Calculated properties

a vacancy on an As site with Cl incorporated, near the interface of Al2O3 on In0.5Ga0.5As(001) with As termination (1.1 Å beneath the top (001) surface of In0.5Ga0.5As, As-terminated, in contact with Al2O3, interface 1) was studied in r²SCAN (remark: one site in one model; shallow levels aren't counted), where its stable charge across the gap of In0.5Ga0.5As equals 2 e.